Simulation summary

| formula | space group | system | functional | remark | result |
|---|---|---|---|---|---|
| tantalum | No. 229 | isolated 1.17 nm thick (110) slab, 5 atomic planes, ordered array of 6.5 N adatoms per nm² on the upper surface, at 300 K, current flow in the [11̄1̄] direction | PBEsol on rescaled r2SCAN geometries | not checked against measurements | ballistic conductance per width (Fermi level shifted by -0.2 eV) 16.1 G₀/nm; ballistic conductance per width (Fermi level shifted by -0.1 eV) 15.7 G₀/nm; ballistic conductance per width (Fermi level shifted by +0.1 eV) 15.0 G₀/nm; ballistic conductance per width (Fermi level shifted by +0.2 eV) 14.7 G₀/nm |
| amorphous GaZnO_x (Ga/Zn = 5/1) | - | O atom (bonded to 3 Ga; 3.63 Å from the defect) at interstitial H (charge -1; as a hydroxyl; nearest metals Ga at 2.6 Å, Zn at 2.7 Å, Ga at 3.1 Å, Ga at 3.2 Å and Ga at 3.3 Å) | DFT (r2SCAN) | not checked against measurements; a learned potential made the glass; metals trap two of the electrons, and in HSE06 such forms are almost never as stable as charge +1; includes a lasting rearrangement of the glass; without the cell's charged background, about 0.2 eV higher per unit of positive charge; with the core hole its sign may differ | initial-state O 1s binding-energy shift (relative to its element's mean in the defect-free film) 0.65 eV; initial-state O 1s binding-energy shift (relative to the same atom without the defect) -0.01 eV |
| CdLi₂Pb | No. 225 | cell and coordinates from the r²SCAN meta-GGA | LAK + Boltzmann transport with a constant relaxation time | the same calculation in r2SCAN missed its lab check on Hall coefficients for a constant mean free path; the mean Hall coefficient's sign depends on the scattering that is assumed | ordinary weak-field Hall coefficient at 295 K (negative if electron-like) -0.462 ×10⁻¹⁰ m³/C |
| tantalum hemicarbide | No. 164 | Siᵢ center | optB86b-vdW on r2SCAN geometries | not checked against measurements; it pushes an atom of C off its site | solution energy (against bulk Si) 3.58 eV |
| Ni₂P₄Sr | No. 70 | r2SCAN-optimized geometry with lattice parameters a < b < c | PBEsol + Boltzmann transport with a constant mean free path | the same calculation in r2SCAN missed its lab check | ordinary weak-field Hall coefficient at 295 K (negative if electron-like) (field along a) 1.01 ×10⁻¹⁰ m³/C; ordinary weak-field Hall coefficient at 295 K (negative if electron-like) (field along b) -2.93 ×10⁻¹⁰ m³/C; ordinary weak-field Hall coefficient at 295 K (negative if electron-like) (field along c) -0.374 ×10⁻¹⁰ m³/C; ordinary weak-field Hall coefficient at 295 K (negative if electron-like) (averaged over directions) -0.763 ×10⁻¹⁰ m³/C |
| cubic boron nitride | - | Ni_B center | hybrid DFT (HSE06) | this method missed its lab check on levels | emission width at 300 K (electron capture at charge 0) 0.59 eV |
| L12 Rh₃Ta | - | single-crystalline, specularity parameter p = 0, average over crystal orientations | r2SCAN + a Boltzmann size-effect model | not checked against measurements; its bulk resistivity comes from a calculation that missed its lab check | thin-film resistivity at 295 K (5 nm thick) 17.9 μΩ cm; thin-film resistivity at 295 K (10 nm thick) 13.4 μΩ cm; thin-film resistivity at 295 K (20 nm thick) 10.8 μΩ cm; thin-film resistivity at 295 K (50 nm thick) 9.25 μΩ cm |
| Si₄₀O₇₀ model of amorphous SiOₓ with x = 1.75 | - | reaction Si-O + HF → Si-F + H-O of one molecule with one Si-O bond, one bond chosen as representative, 1.62 Å long, coordination 4 O at the attacked Si and 2 Si at the leaving O, angle at that O 125° | transition-state theory on r2SCAN+rVV10 | not checked against measurements; the glass is a bond-switching model; the attacked bond doesn't fully break; no tunnelling or back reaction | log10 of the prefactor in s⁻¹ (including the zero-point term, 900 °C) 11.9 |
| wurtzite GaN doped with 33.3% Sb on the cation sites | - | zero stress, one Ga₃₂Sb₁₆N₄₈ special quasirandom structure (SQS), single-domain | DFT (PBEsol) | the same calculation in r2SCAN+rVV10 missed its lab check | piezoelectric constant d31 0.0 pm/V; piezoelectric constant d15 -0.4 pm/V |
| δ-Ga₃Ni₅ | - | (100) top surface, current along [001], single crystal, fully diffuse surfaces, setting with a < b | r2SCAN + a Boltzmann size-effect model | not checked against measurements; its bulk resistivity comes from a calculation that missed its lab check | thin-film resistivity at 295 K (5 nm thick) 25.8 μΩ cm; thin-film resistivity at 295 K (10 nm thick) 19.7 μΩ cm; thin-film resistivity at 295 K (20 nm thick) 16.2 μΩ cm |
| amorphous In-Ga-Zn-O (In:Ga:Zn = 2:1:2) | - | O atom (neighbours Zn at 1.90 Å (which has 3 O), In at 2.21 Å (4 O), In at 2.27 Å (4 O), In at 2.37 Å (6 O); 2.87 Å from the defect) at an O vacancy (charge +1; the missing O was bonded to 1 In and 3 Zn; nearest metals In at 2.2 Å, Zn at 2.2 Å, Zn at 2.3 Å, Zn at 2.5 Å and Zn at 3.7 Å) | LAK on r2SCAN geometries | not checked against measurements; a learned potential made the glass; it may ionize in a larger cell; this form is never the stable one in HSE06 | isotropic ¹⁷O hyperfine coupling -97.0 MHz; principal ¹⁷O hyperfine value (smallest in size) -86.0 MHz; principal ¹⁷O hyperfine value (middle in size) -86.0 MHz; principal ¹⁷O hyperfine value (largest in size) -118 MHz |
| dimerized Si(100) (2×1) with a monolayer of Cl, one on each dimer atom | - | O atom (bonded to 2 Si of the surface) of reacted H2O2 (split into H2O (with no bond to the surface) and O (on Si)), surface coverage 0.85 nm⁻² | PBEsol ΔSCF on r2SCAN+rVV10 geometries | other products may be lower | core-level O 1s binding energy (from the vacuum level of the adsorbate-free surface, calibrated to one measured line) 536.98 eV |
| amorphous GaZnO_x (Ga/Zn = 2/1) | - | interstitial H (charge 0; as H on metal; nearest metals Zn at 1.8 Å, Zn at 1.9 Å, Zn at 2.8 Å, Zn at 3.1 Å and Ga at 3.3 Å) | LAK on r2SCAN geometries | not checked against measurements; a learned potential made the glass; this form is never the stable one in HSE06 | standard deviation of the whole ESR pattern from In, Ga and H hyperfine splittings 16.8 mT; standard deviation of the whole ESR pattern from In, Ga and H hyperfine splittings (without the nucleus that adds most) 0.8 mT; participation ratio of the spin (as a share of a cell of about 170 atoms) 0.030 |
| gas-phase reaction Ti(N(CH3)2)4 → TiH(N(CH3)2)3 + CH3NCH2 | - | - | transition-state theory on PBE0-D3(BJ) with Lindemann falloff | the same calculation in ωB97M-V missed its lab check on main-group rates | log10 of the rate constant in s⁻¹ (300 °C, in 100 Pa of N2) -6.0 |
| SiO₂/Si(110) structure after nitridation | - | Si dangling bond (backed by three Si, a centre of the Pb family) (charge -1; 0.4 Å into the Si from the interface; nearest its centre are Si at 0.0 Å, Si at 2.3 Å and Si at 2.3 Å) in a stack | PBEsol on HSE06 geometries | atoms' shifts narrowly missed their lab check; one small model of the interface | initial-state O 1s binding-energy shift caused by the defect (one atom 3.6 Å from the defect's centre) -0.33 eV; initial-state Si 2p binding-energy shift caused by the defect (mean over 3 atoms 3.8 Å from the defect's centre) -0.37 eV; initial-state O 1s binding-energy shift caused by the defect (one atom 3.9 Å from the defect's centre) -0.41 eV; initial-state Si 2p binding-energy shift caused by the defect (one atom 4.0 Å from the defect's centre) -0.38 eV; initial-state O 1s binding-energy shift caused by the defect (mean over 3 atoms 4.1 Å from the defect's centre) -0.32 eV; initial-state Si 2p binding-energy shift caused by the defect (mean over 2 atoms 4.1 Å from the defect's centre) -0.41 eV |
| reaction Al(CH₃)₂Cl₂* + RuCl₃* → Ru(CH₃)Cl₃* + Al(CH₃)Cl₂* on the Al-terminated RuAl(100) surface | - | - | rev-vdW-DF2 | this method missed its lab check; a bond is so stretched that an adsorbate may be little more than its pieces; the barrier may be far too high, as the path may not begin at the reactant's lowest pose; only an estimate, as no saddle converged | activation barrier from the separately adsorbed reactants 1.00 eV |